Calculated properties

- Co3AlTiO8 [R-3m], (10-11) surface, no spin: r2SCAN (remark: may be polar) surface energy 1.6 J/m^2
- cubic SnMn$_{3}$Nb$_{12}$ (100) [Fm$\bar{3}$]: r2SCAN surface energy 2.4 J/m^2
- monoclinic C$_{2}$SO$_{4}$F$_{4}$ (101) [P2$_{1}$/c]: r2SCAN+rVV10 surface energy 0.1 J/m^2
- tetragonal Al$_{4}$Nb$_{2}$Y (301) [I4/mmm]: r2SCAN surface energy 1.9 J/m^2
- CoS [P4/nmm], (001) surface: r2SCAN+rVV10 surface energy 0.2 J/m^2
- hexagonal BiCdLi (11$\bar{2}$0) [P6$_{3}$mc]: r2SCAN+D4 surface energy 0.4 J/m^2
- rhombohedral Ni$_{9}$ZrHf$_{2}$ (01$\bar{1}$2) [R$\bar{3}$m], treated as non-magnetic: r2SCAN surface energy 2.4 J/m^2
- Mn2FeGe [I-4m2], (110) surface: r2SCAN surface energy 1.8 J/m^2
- CsAuGeS4 [P42/mnm], (112) surface: r2SCAN (remark: may be polar) surface energy 0.3 J/m^2
- cubic ScRbFr$_{2}$F$_{6}$ (110) [Fm$\bar{3}$m]: r2SCAN surface energy 0.3 J/m^2
- WC-type MoN [P-6m2], (30-31) surface: r2SCAN surface energy 1.8 J/m^2
- orthorhombic TcRePb$_{2}$O$_{6}$ (101) [Imma]: r2SCAN surface energy 0.8 J/m^2
- orthorhombic Mn$_{4}$SiB$_{2}$ (010) [Cmmm]: r2SCAN surface energy 1.8 J/m^2
- mullite-type Fe$_{4}$Bi$_{2}$O$_{9}$ (100): r2SCAN surface energy 0.8 J/m^2
- LiAlO2 [I-42d], (101) surface: r2SCAN surface energy 1.7 J/m^2
- rhombohedral InF$_{3}$ (11$\bar{2}$3) [R$\bar{3}$c]: r2SCAN surface energy 0.7 J/m^2
- orthorhombic Ga$_{3}$PtZr$_{4}$ (001) [Imm2]: r2SCAN surface energy 1.4 J/m^2
- NaFe4N4 [I4/m], (100) surface: r2SCAN surface energy 1.1 J/m^2
- orthorhombic RhNbTa$_{14}$ (010) [Cmmm]: r2SCAN surface energy 2.6 J/m^2
- Th4AuBi2As [P4/mmm], (112) surface: r2SCAN+rVV10 surface energy 1.0 J/m^2
- cubic IrCoMnSi (111) [F$\bar{4}$3m]: r2SCAN+rVV10 surface energy 2.6 J/m^2
- tetragonal Mn$_{4}$LuC$_{4}$ (100) [I4/m]: r2SCAN surface energy 1.9 J/m^2
- rhombohedral Re$_{2}$CuLaO$_{6}$ (02$\bar{2}$1) [R32]: r2SCAN (remark: may be polar) surface energy 1.1 J/m^2
- Fe4Al2O9 [P-3c1], (10-10) surface: r2SCAN surface energy 1.6 J/m^2